At the DFT-PBEsol level, the band of the In-O stretch of OH bonded to Hf and In (mixed with the skeletal bend at Hf bonded to three Cl and two O; skeletal bend at OH bonded to three In; one mode per cell) at the reacting site after the step O-H* + HfCl4 → O-HfCl3* + HCl on hydroxylated (111) facet of bixbyite-structured In2O3 with 3.4 bridged OH groups/nm² (cell covering 1.8 square nanometres) (remark: such values missed their lab check in r2SCAN+rVV10; the product may have lower forms; less sure, as it couples to atoms that were held) shows a harmonic wavenumber of 387 cm-1. According to r2SCAN+rVV10, the reaction Ru(tmm)(CO)3 → Ru(tmm)(CO)2* + CO* (Ru(tmm)(CO)3 = tricarbonyl(trimethylenemethane)ruthenium) at a full inhibitor layer of (dimethylamino)trimethylsilane (bound by SiMe3(NMe2) → SiC5H14N* + ½ H2; 2.0 per nm²) on Co(0001) (clean surface) (cell footprint 1.47 nm²) (remark: not checked against measurements; the inhibitors move aside, over an unknown barrier; the top may be a constrained point on the way into the layer) has a transition-state energy referenced to the reactants at infinite separation of -0.23 eV and an ETS(inhibited) − ETS(uninhibited), each at its best site of 2.45 eV. At the r2SCAN+rVV10 level, a full inhibitor layer of FC6H4NH2 (bound by FC6H4NH2 + OH* → C6H5NF* + H2O) on amorphous SiO2 with 4.1 OH per nm² (1.45 nm² cell, 3.4 molecules per nm²) (remark: one patch of a glass that a learned potential made; the full layer is unfavourable at 200 °C and 100 Pa; the slab has a lower form; this layer may not form) shows a mean d_N-Si at the adsorbate-surface interface of 1.70 Å, an average Bader partial charge of the largest surface-bound fragment of a molecule of -0.79 e and a Δμz of the cell relative to the uninhibited surface, with z along the outward normal and positive meaning positive end outward of -0.28 e Å. According to harmonic transition-state theory on r2SCAN+rVV10//rev-vdW-DF2, the reaction Mo(N(CH3)2)(NH)* + H* → Mo(NH)* + HN(CH3)2* on Mo/N-terminated β-Mo2N(001) (remark: the same calculation in rev-vdW-DF2 missed its lab check on barriers; the program warned about an electronic state; the saddle is only one stage's, and another may be higher; a much lower path may exist; DFT didn't follow the whole path) has a log10 of the reverse reaction rate per site in s⁻¹ at unit coverages and 300 °C of 6.6. At the ωB97M-V//ωB97X-D3(BJ) level, the gas-phase dissociation Nb(NEt2)2⁻ → Nb(NEt2)⁻ + NEt2 (remark: not checked against measurements) shows an energy change on dissociation at 0 K of 3.38 eV. According to PBEsol + Landauer transport, the asymmetric 41° grain boundary (1 0 -1 -2)/(-1 6 -5 -16) in hcp Ru (remark: the same calculation in r2SCAN missed its lab check) has a specific resistance of 0.695 fΩ m², a mean electron reflection probability for incidence from the (1 0 -1 -2) grain of 54.6 %, a mean electron reflection probability for incidence from the (-1 6 -5 -16) grain of 55.1 % and a ballistic Landauer conductance per unit area of 0.7884 ×10¹⁵ S/m². At the r2SCAN+rVV10 level, a surface N atom (bonded to H and Si, and to Sn of the adsorbate; accepting an H bond from N, donating an H bond to N; level with the adsorbate-free surface's top heavy atom) beside the adsorbed product of the step N-H* + Sn(NMe2)4 → N-Sn(NMe2)3* + HNMe2 on β-Si3N4(0001) with 6.0 NH2 and 6.0 NH per nm² (coverage 0.67 per nm²) (remark: the product may have lower forms) shows a N–H bond length of 1.02 Å, a N–Si bond length of 1.73 Å, a distance from surface N to the bonded Sn atom of the adsorbate of 2.01 Å, a H···acceptor distance of the hydrogen bond accepted from N of 2.29 Å and a donated H-bond length (H···N) of 2.01 Å. According to r2SCAN+rVV10, polar orthorhombic ZrO2 (space group 29) with cation-site Sm at 12.5% and compensating O vacancies on 3.12% of the O sublattice (cell and ions relaxed to zero stress, single Zr28Sm4O62 SQS cell) (remark: a more distorted form of the stress-free polar phase is lower) has an average AIM (Bader) charge of Sm of 2.21 e, an average AIM (Bader) charge of Zr of 2.68 e and an average AIM (Bader) charge of O of -1.35 e. At the ωB97M-V//r2SCAN+rVV10 level, the reaction [C5H7O2]* + Mo(NtBu)2(NMe2)2 → NMe2* + [C5H7O2]Mo(NtBu)2(NMe2) (Mo(NtBu)2(NMe2)2 = bis(tert-butylimido)bis(dimethylamido)molybdenum) at a full inhibitor layer of acetylacetone (enol) (bound by Hacac + OH* → C5H7O2* + H2O; 3.6 per nm²) on amorphous Al2O3 with 7.2 OH per 100 Å² of surface (cell footprint 1.11 nm²) (remark: not checked against measurements; a lower path may exist; crowded by its periodic images; from a constrained structure, not a true saddle; one patch of a glass that a learned potential made; the slab has a lower form) shows an activation energy Ea referenced to the adsorbed state of 5.89 eV. At the transition-state theory on rev-vdW-DF2//r2SCAN+rVV10 level, bis(ethylbenzene)molybdenum adsorbed on a full inhibitor layer of bis(dimethylamino)dimethylsilane (bound by SiMe2(NMe2)2 → SiC4H12N* + C2H6N*; 1.1 per nm²) on bare TiN(100) (1.78 nm² cell) (remark: not checked against measurements; a structure isn't fully relaxed; with estimated vibrations) shows a log10[k_des,mol (s⁻¹)] at 150 °C of 11.9. At the optB88-vdW//rev-vdW-DF2 level, Al(CH3)3Cl* dissociation to Al(CH3)2Cl* + CH3* on RuAl(100)-Al (remark: this method puts whole depositions too far uphill; an adsorbate has partly split) shows a reaction energy at infinite separation of the adsorbed species of -0.25 eV. At the DFT-PBEsol level, the band of the umbrella of CH3 bonded to Si (3 modes per cell) at the reacting site after the step O-H* + SiMe3(NMe2) → O-SiMe3* + HNMe2 on hydroxylated monoclinic HfO2(-111) slab carrying 2.3 bridging and 2.3 terminal OH groups per square nanometer (cell covering 1.3 square nanometres) (remark: not checked against measurements; the product may have lower forms) shows an integrated IR absorption intensity per cell, polarised along the surface normal of 15 km/mol. At the DFT-HSE06 level, interstitial N in cubic BAs in F-43m (charge -1) (remark: from a small supercell, whose images affect the defect strongly; rough, as an atom is too loosely held to be harmonic; rough, as it relaxed to another structure than r2SCAN's; that move may be an artifact of one k-point; rough, as its distortion may be an artifact of one k-point) shows an on-site force constant of N along the softest direction of 1.7 eV/Å², an on-site force constant of N along the intermediate principal axis of 13.4 eV/Å² and an on-site force constant of N along the stiffest direction of 66.8 eV/Å². According to DFT (LDA), polar orthorhombic HfO2 (space group 29) with cation-site Ba at 3.12% and compensating O vacancies on 1.56% of the O sublattice (film orientation (111), biaxial strain -1%, alloy model: one Hf31BaO63 SQS, domain state: single, tensor axes: 1 = long axis, 3 = P direction from the fluorite reference) (remark: not checked against measurements) has a piezoelectric stress coefficient e33 of -1.80 C/m2, a piezoelectric stress coefficient e31 of -1.16 C/m2, a piezoelectric stress coefficient e32 of -1.63 C/m2, a piezoelectric stress coefficient e15 of -0.12 C/m2 and a piezoelectric stress coefficient e24 of 0.63 C/m2. At the optB88-vdW//rev-vdW-DF2 level, the decomposition of surface-bound H2O to surface-bound OH and hydrogen adatom on Ni(111) (remark: the same calculation in rev-vdW-DF2 missed its lab check) shows an activation energy from the adsorbed reactant of 0.95 eV and an apparent activation barrier, referenced to the gas-phase reactant of 0.48 eV. According to ωB97M-V//ωB97X-D3(BJ), gaseous Hf(MeCp)2 (name: bis(methylcyclopentadienyl)hafnium) (remark: not checked against measurements; a ground state's spin is unsure; more diffuse functions might bind the anion more) has an adiabatic electron affinity EA_ad of 0.10 eV. According to RPBE + defect scattering theory, the Y_{Ta} defect in tantalum (Ta) in Im-3m has a residual resistivity increase per at.% of defects, dilute limit of 4.06 μΩ cm per at.%. At the RPBE level, the Si vacancy on the Nb/Si-terminated (11-20) surface of C40 NbSi2 (unreconstructed surface, lowest-energy termination) (remark: the same calculation in r2SCAN missed its lab check on pure metals' adatoms; its lowest form is Si vacancy plus Si on Nb's site plus Nb on Si's site; a lower path may exist; this ideal face wouldn't be stable in equilibrium) shows a diffusion barrier Em perpendicular to [001] of 1.32 eV, an activation energy for diffusion perpendicular to [001] (formation + migration), stoichiometric crystal at 300 °C of 2.55 eV and a migration barrier across [001] relative to the lowest metastable state on the path of 1.16 eV. At the DFT-r2SCAN level, a Ga atom (bonded to 4 O; to 5 O without the defect; 2.38 Å from the defect) at an O vacancy holding one H (charge -1; as H on metal; the missing O was bonded to 3 Ga; nearest metals Ga at 1.9 Å, Ga at 2.4 Å, Ga at 2.5 Å, Ga at 2.7 Å and Zn at 3.4 Å) in amorphous InGaZnO4 (cooled at 3 K/ps) (remark: such values missed their lab check; a learned potential made the glass; it may ionize in a larger cell; metals trap two of the electrons, and in HSE06 such forms are almost never as stable as charge +1) shows a ⁷¹Ga NMR quadrupolar coupling parameter C_Q of 31.8 MHz and an asymmetry parameter η of the electric field gradient tensor of 0.40. According to r2SCAN+rVV10, the reaction Si-C + H2O → Si-OH + H-C of one molecule with one Si-C bond in hydrogenated amorphous silicon carbonitride (a-SiCN:H, 39 at.% H, Si36N22C28H54 cell) (before the molecule arrives at one representative 1.89 Å Si–C bond, attacked Si coordinated by 3 N and 1 C, leaving C by 2 H and 2 Si at 107°, 110° and 115° to that bond) (remark: the glass is a bond-switching model) has a net atomic charge on the attacked Si (Bader) of 3.00 e and a QTAIM charge of the leaving C atom of -1.45 e. At the ωB97M(2)//PBE0-D3(BJ) level, the gas-phase reaction SiH3(vinyl) → SiH4 + C2H2 (remark: not checked against measurements) shows an enthalpy of activation at 298 K (one step) of 393.8 kJ mol⁻¹. According to r2SCAN-D4/SMD//B3LYP-D4, the aqueous cleavage of the In-O bond of In(OH)2(H2O)-OGa(OH)2(H2O) (a cluster model of an oxide of In, Ga, Zn or Sn, such as IGZO or ITO) by HF2⁻ (3 further explicit waters, etchant at 1 mol/L, a path on which the metal first binds the new group) (remark: this method missed its lab check; includes the metal's uptake of water; the metal may hold too few waters; forms with a further bridge, which can be much lower, were left out) has a relative free energy of the product complex (PC) at 25 °C, with the sum of the isolated reactants set to zero of -55.1 kJ mol⁻¹. At the TASK on r2SCAN+rVV10 geometries level, 2H-WS2 (P63/mmc) substitutionally doped with arsenic to 5.7×10²⁰ cm⁻³ (1.56% of the sulfur sites) (bulk layered host at its undoped r2SCAN+rVV10 lattice constants, regularly spaced neutral dopants, without spin-orbit effects) (remark: not checked against measurements) shows a penetration of the Fermi level into the valence band of 0.343 eV and a conduction band minimum relative to the Fermi level of 1.663 eV. At the rev-vdW-DF2//r2SCAN+rVV10 level, the etch reaction AlF3(s) + 3 C2H6(g) → Al(C2H5)3(g) + 3 HF(g) of crystalline AlF3 in R-3c (remark: only r2SCAN+rVV10 has a lab check's verdict) shows an overall reaction energy, normalized per atom removed of 8.82 eV.